Sr3Ag8Al3 [C2/m]
functional: r²SCAN
resistivity–mean free path product along the worst axis: 27.1 ×10⁻¹⁶ Ω m²

AlO6Y3 [Cmc2_1, #36]
functional: r²SCAN
stiffness coefficient c44: 65.2 GPa
stiffness coefficient c55: 58.6 GPa
stiffness coefficient c66: 52.8 GPa